Simulation summary

crystal; case; method; remark; quadrupole coupling C_Q of ¹⁷O [MHz]; field-gradient asymmetry η
amorphous InGaZnO4 generated with a cooling rate of 3 K/ps; "O atom (bonded to 1 In, 1 Ga and 1 Zn; 3.21 Å from the defect) at an O vacancy (charge 0; the missing O was bonded to 1 Ga and 2 Zn; nearest metals Zn at 1.5 Å, Ga at 1.7 Å, Zn at 1.9 Å, Zn at 3.2 Å and Zn at 3.5 Å)"; r²SCAN; "such values missed their lab check; a learned potential made the glass"; 4.63; 0.43